Calculated properties

IrCu₂ (space group #12) / DFT (r2SCAN) / density of states within about 0.2 eV of the Fermi level: 1.129 states/eV per atom
ZrSi₂ (space group #63), -1.5% uniaxial strain along [100] / DFT (r2SCAN) / density of states within about 0.2 eV of the Fermi level: 0.224 states/eV per atom / energy relative to the unstrained cell: 2.530 meV/atom / uniaxial stress, positive in tension: -3.212 GPa
Nb₂GaC MAX phase (space group #194), +1.5% biaxial strain in the (0001) plane / mBEEF / density of states within about 0.2 eV of the Fermi level: 0.434 states/eV per atom / energy relative to the unstrained cell: 6.490 meV/atom / mean in-plane stress, positive in tension: 4.748 GPa
Pd₆Ge₂S (space group #189) / WC / density of states within about 0.2 eV of the Fermi level: 0.374 states/eV per atom